A Nb_Ge center in glassy Ge33.33O66.67 was studied in HSE06 (remark: this method missed its lab check; a learned potential made the glass), where its standard deviation over sites of the vertical level above valence band (charge 0 to +1) equals 0.27 eV and its standard deviation over sites of the vertical level above valence band (charge -1 to 0) equals 1.39 eV.
Within r2SCAN+rVV10, glassy HfO2-La2O3 (molar ratio 70.1:29.9) (remark: a learned potential made the glass) is found to have a mean Born charge (Hf) of 4.83 e, a mean Born charge (La) of 4.20 e and a mean Born charge (O) of -2.56 e.
Within r2SCAN+rVV10, glassy C63N16Si21 (ρ = 2.196 g/cm³) (remark: a learned potential made the glass; this method failed its lab check; its conductivities tend to be low) is found to have a Allen-Feldman thermal conductivity (100 K) of 0.402 W/(m K), a Allen-Feldman thermal conductivity (150 K) of 0.660 W/(m K), a Allen-Feldman thermal conductivity (200 K) of 0.872 W/(m K), a Allen-Feldman thermal conductivity (250 K) of 1.04 W/(m K), a Allen-Feldman thermal conductivity (400 K) of 1.34 W/(m K) and a Allen-Feldman thermal conductivity (500 K) of 1.45 W/(m K).
glassy Al0.94Si0.06O0.97N0.38 was studied in r2SCAN+rVV10 (remark: a learned potential made the glass), where its density equals 3.083 g/cm³, its Young's modulus equals 180.025 GPa, its mean coordination of the cations equals 4.329, its mean bond length equals 1.826 Å and its formation energy equals -2.621 eV/atom.
non-crystalline Fe68B32 was studied in r²SCAN (remark: a learned potential made the glass), where its density equals 7.109 g/cm³, its mean coordination equals 11.865, its mean bond length equals 2.395 Å and its formation energy equals -0.027 eV/atom.
Within r2SCAN+rVV10, amorphous Al58Si35Ba7 oxynitride with 40% N (remark: a learned potential made the glass; this method failed its lab check; its conductivities tend to be low) is found to have a Allen-Feldman thermal conductivity (600 K) of 1.43 W/(m K).
Within r2SCAN+rVV10, glassy Ge50S30Si11Sb9 (remark: a learned potential made the glass) is found to have a harmonic heat capacity (100 K) of 0.234 J/(g K), a harmonic heat capacity (150 K) of 0.300 J/(g K), a harmonic heat capacity (200 K) of 0.338 J/(g K), a harmonic heat capacity (250 K) of 0.361 J/(g K), a harmonic heat capacity (300 K) of 0.375 J/(g K) and a harmonic heat capacity (400 K) of 0.391 J/(g K).
Within r²SCAN, glassy SnO2-ZnO-WO3 (molar ratio 53:31:16) (remark: a learned potential made the glass) is found to have a static dielectric constant of 15.550.